Simulation summary

an isolated pair of neutral Sc and As atoms, lowest electronic state found | scalar-relativistic r²SCAN | energy of the next electron configuration found above the lowest (0.45 Å apart): 0.19 eV | energy of the next electron configuration found above the lowest (0.5 Å apart): 0.02 eV | energy of the next electron configuration found above the lowest (0.6 Å apart): 0.02 eV | energy of the next electron configuration found above the lowest (0.7 Å apart): 0.02 eV | energy of the next electron configuration found above the lowest (0.8 Å apart): 0.96 eV | energy of the next electron configuration found above the lowest (0.9 Å apart): 0.85 eV
isolated neutral Rh–Cd atom pair, lowest electronic state found | scalar-relativistic r²SCAN | energy of the next electron configuration found above the lowest (1.1 Å apart): 0.49 eV | energy of the next electron configuration found above the lowest (1.2 Å apart): 0.68 eV | energy of the next electron configuration found above the lowest (1.3 Å apart): 0.89 eV | energy of the next electron configuration found above the lowest (1.8 Å apart): 0.25 eV | energy of the next electron configuration found above the lowest (2 Å apart): 0.18 eV | energy of the next electron configuration found above the lowest (2.2 Å apart): 0.32 eV
an isolated pair of neutral Na and Sr atoms, lowest electronic state found | scalar-relativistic r²SCAN | energy of the next electron configuration found above the lowest (1.1 Å apart): 0.43 eV | energy of the next electron configuration found above the lowest (1.2 Å apart): 0.25 eV | energy of the next electron configuration found above the lowest (1.3 Å apart): 0.09 eV | energy of the next electron configuration found above the lowest (1.4 Å apart): 0.08 eV | energy of the next electron configuration found above the lowest (1.5 Å apart): 0.16 eV | energy of the next electron configuration found above the lowest (1.6 Å apart): 0.25 eV
an isolated pair of neutral N and Re atoms, lowest electronic state found | scalar-relativistic r²SCAN | energy of the next electron configuration found above the lowest (0.2 Å apart): 0.41 eV | energy of the next electron configuration found above the lowest (0.25 Å apart): 0.40 eV | energy of the next electron configuration found above the lowest (0.3 Å apart): 0.65 eV | energy of the next electron configuration found above the lowest (0.7 Å apart): 0.94 eV | energy of the next electron configuration found above the lowest (0.8 Å apart): 0.20 eV | energy of the next electron configuration found above the lowest (0.9 Å apart): 0.22 eV
isolated neutral Mg–Rh atom pair, lowest electronic state found | scalar-relativistic r²SCAN | energy of the next electron configuration found above the lowest (0.6 Å apart): 0.03 eV | energy of the next electron configuration found above the lowest (0.8 Å apart): 0.68 eV | energy of the next electron configuration found above the lowest (0.9 Å apart): 0.08 eV | energy of the next electron configuration found above the lowest (1 Å apart): 0.58 eV | energy of the next electron configuration found above the lowest (1.5 Å apart): 0.26 eV | energy of the next electron configuration found above the lowest (1.6 Å apart): 0.26 eV
isolated neutral Sc–In atom pair, lowest electronic state found | scalar-relativistic r²SCAN (remark: the basis may hold a barely bound electron too tightly) | energy of the next electron configuration found above the lowest (0.25 Å apart): 0.49 eV
isolated neutral Ca–Os atom pair, lowest electronic state found | scalar-relativistic r²SCAN | energy of the next electron configuration found above the lowest (0.3 Å apart): 0.40 eV | energy of the next electron configuration found above the lowest (1.5 Å apart): 0.95 eV | energy of the next electron configuration found above the lowest (1.6 Å apart): 0.27 eV | energy of the next electron configuration found above the lowest (1.8 Å apart): 0.63 eV | energy of the next electron configuration found above the lowest (2 Å apart): 0.38 eV
isolated neutral Al–Sc atom pair, lowest electronic state found | scalar-relativistic r²SCAN | energy of the next electron configuration found above the lowest (0.15 Å apart): 0.60 eV | energy of the next electron configuration found above the lowest (0.2 Å apart): 0.65 eV | energy of the next electron configuration found above the lowest (0.25 Å apart): 0.31 eV | energy of the next electron configuration found above the lowest (0.3 Å apart): 0.15 eV | energy of the next electron configuration found above the lowest (0.8 Å apart): 0.14 eV | energy of the next electron configuration found above the lowest (0.9 Å apart): 0.71 eV
isolated neutral C–Pd atom pair, lowest electronic state found | scalar-relativistic r²SCAN | energy of the next electron configuration found above the lowest (0.2 Å apart): 0.28 eV | energy of the next electron configuration found above the lowest (0.25 Å apart): 0.32 eV | energy of the next electron configuration found above the lowest (0.3 Å apart): 0.04 eV | energy of the next electron configuration found above the lowest (0.35 Å apart): 0.53 eV | energy of the next electron configuration found above the lowest (0.4 Å apart): 0.98 eV | energy of the next electron configuration found above the lowest (0.5 Å apart): 0.76 eV
isolated neutral W–Pt atom pair, lowest electronic state found | scalar-relativistic r²SCAN | energy of the next electron configuration found above the lowest (0.45 Å apart): 0.02 eV | energy of the next electron configuration found above the lowest (0.5 Å apart): 0.43 eV | energy of the next electron configuration found above the lowest (0.6 Å apart): 0.43 eV | energy of the next electron configuration found above the lowest (0.7 Å apart): 0.07 eV | energy of the next electron configuration found above the lowest (0.8 Å apart): 0.41 eV | energy of the next electron configuration found above the lowest (0.9 Å apart): 0.19 eV
isolated neutral Re–Pt atom pair, lowest electronic state found | scalar-relativistic r²SCAN | energy of the next electron configuration found above the lowest (1.8 Å apart): 0.36 eV | energy of the next electron configuration found above the lowest (2 Å apart): 0.82 eV
isolated neutral N–K atom pair, lowest electronic state found | scalar-relativistic r²SCAN | energy of the next electron configuration found above the lowest (1.8 Å apart): 0.89 eV | energy of the next electron configuration found above the lowest (2 Å apart): 0.61 eV | energy of the next electron configuration found above the lowest (2.2 Å apart): 0.24 eV
an isolated pair of neutral Zr and Ta atoms, lowest electronic state found | scalar-relativistic r²SCAN | energy of the next electron configuration found above the lowest (0.35 Å apart): 0.07 eV | energy of the next electron configuration found above the lowest (0.4 Å apart): 0.49 eV | energy of the next electron configuration found above the lowest (0.9 Å apart): 0.26 eV | energy of the next electron configuration found above the lowest (1.2 Å apart): 0.28 eV | energy of the next electron configuration found above the lowest (1.3 Å apart): 0.56 eV | energy of the next electron configuration found above the lowest (1.5 Å apart): 0.81 eV
isolated neutral O–P atom pair, lowest electronic state found | scalar-relativistic r²SCAN | energy of the next electron configuration found above the lowest (0.125 Å apart): 0.66 eV | energy of the next electron configuration found above the lowest (0.15 Å apart): 0.35 eV | energy of the next electron configuration found above the lowest (0.7 Å apart): 0.92 eV
an isolated pair of neutral Ar and Bi atoms, lowest electronic state found | scalar-relativistic r²SCAN | energy of the next electron configuration found above the lowest (0.35 Å apart): 0.52 eV | energy of the next electron configuration found above the lowest (0.4 Å apart): 0.88 eV | energy of the next electron configuration found above the lowest (0.45 Å apart): 0.99 eV | energy of the next electron configuration found above the lowest (0.5 Å apart): 0.01 eV | energy of the next electron configuration found above the lowest (0.6 Å apart): 0.02 eV | energy of the next electron configuration found above the lowest (0.8 Å apart): 0.31 eV
an isolated pair of neutral Ne and Ni atoms, lowest electronic state found | scalar-relativistic r²SCAN | energy of the next electron configuration found above the lowest (1.4 Å apart): 0.61 eV | energy of the next electron configuration found above the lowest (1.5 Å apart): 0.22 eV | energy of the next electron configuration found above the lowest (1.6 Å apart): 0.01 eV | energy of the next electron configuration found above the lowest (1.8 Å apart): 0.23 eV | energy of the next electron configuration found above the lowest (2 Å apart): 0.19 eV | energy of the next electron configuration found above the lowest (2.2 Å apart): 0.12 eV
isolated neutral V–Pb atom pair, lowest electronic state found | scalar-relativistic r²SCAN | energy of the next electron configuration found above the lowest (1.1 Å apart): 0.03 eV | energy of the next electron configuration found above the lowest (1.2 Å apart): 0.11 eV | energy of the next electron configuration found above the lowest (1.3 Å apart): 0.47 eV | energy of the next electron configuration found above the lowest (1.4 Å apart): 0.72 eV | energy of the next electron configuration found above the lowest (1.5 Å apart): 0.93 eV | energy of the next electron configuration found above the lowest (1.6 Å apart): 0.58 eV
isolated neutral Kr–Bi atom pair, lowest electronic state found | scalar-relativistic r²SCAN | energy of the next electron configuration found above the lowest (0.35 Å apart): 0.33 eV | energy of the next electron configuration found above the lowest (0.4 Å apart): 0.37 eV | energy of the next electron configuration found above the lowest (0.45 Å apart): 0.55 eV | energy of the next electron configuration found above the lowest (0.5 Å apart): 0.02 eV | energy of the next electron configuration found above the lowest (0.6 Å apart): 0.01 eV | energy of the next electron configuration found above the lowest (0.7 Å apart): 0.14 eV
isolated neutral Co–Ge atom pair, lowest electronic state found | scalar-relativistic r²SCAN | energy of the next electron configuration found above the lowest (0.25 Å apart): 0.34 eV | energy of the next electron configuration found above the lowest (0.35 Å apart): 0.79 eV | energy of the next electron configuration found above the lowest (0.5 Å apart): 0.51 eV | energy of the next electron configuration found above the lowest (0.8 Å apart): 0.92 eV | energy of the next electron configuration found above the lowest (1 Å apart): 0.30 eV | energy of the next electron configuration found above the lowest (1.1 Å apart): 0.03 eV
an isolated pair of neutral Mo and Os atoms, lowest electronic state found | scalar-relativistic r²SCAN | energy of the next electron configuration found above the lowest (1.4 Å apart): 0.73 eV | energy of the next electron configuration found above the lowest (1.5 Å apart): 0.24 eV | energy of the next electron configuration found above the lowest (1.6 Å apart): 0.26 eV | energy of the next electron configuration found above the lowest (1.8 Å apart): 0.10 eV | energy of the next electron configuration found above the lowest (2 Å apart): 0.28 eV
an isolated pair of neutral Ar and Fe atoms, lowest electronic state found | scalar-relativistic r²SCAN | energy of the next electron configuration found above the lowest (0.3 Å apart): 0.94 eV | energy of the next electron configuration found above the lowest (1 Å apart): 0.30 eV | energy of the next electron configuration found above the lowest (1.1 Å apart): 0.23 eV | energy of the next electron configuration found above the lowest (1.2 Å apart): 0.05 eV | energy of the next electron configuration found above the lowest (1.3 Å apart): 0.06 eV | energy of the next electron configuration found above the lowest (1.4 Å apart): 0.06 eV
isolated neutral C–Se atom pair, lowest electronic state found | scalar-relativistic r²SCAN | energy of the next electron configuration found above the lowest (0.4 Å apart): 0.02 eV | energy of the next electron configuration found above the lowest (0.45 Å apart): 0.30 eV | energy of the next electron configuration found above the lowest (0.5 Å apart): 0.02 eV | energy of the next electron configuration found above the lowest (0.6 Å apart): 0.24 eV | energy of the next electron configuration found above the lowest (0.7 Å apart): 0.47 eV | energy of the next electron configuration found above the lowest (0.8 Å apart): 0.53 eV
isolated neutral Cd–Os atom pair, lowest electronic state found | scalar-relativistic r²SCAN | energy of the next electron configuration found above the lowest (1.8 Å apart): 0.31 eV | energy of the next electron configuration found above the lowest (2 Å apart): 0.18 eV | energy of the next electron configuration found above the lowest (2.2 Å apart): 0.21 eV | energy of the next electron configuration found above the lowest (2.4 Å apart): 0.13 eV | energy of the next electron configuration found above the lowest (2.6 Å apart): 0.05 eV
isolated neutral Zr–Sn atom pair, lowest electronic state found | scalar-relativistic r²SCAN | energy of the next electron configuration found above the lowest (0.3 Å apart): 0.09 eV | energy of the next electron configuration found above the lowest (0.35 Å apart): 0.16 eV | energy of the next electron configuration found above the lowest (0.4 Å apart): 0.22 eV | energy of the next electron configuration found above the lowest (0.45 Å apart): 0.64 eV | energy of the next electron configuration found above the lowest (0.6 Å apart): 0.02 eV | energy of the next electron configuration found above the lowest (0.7 Å apart): 0.28 eV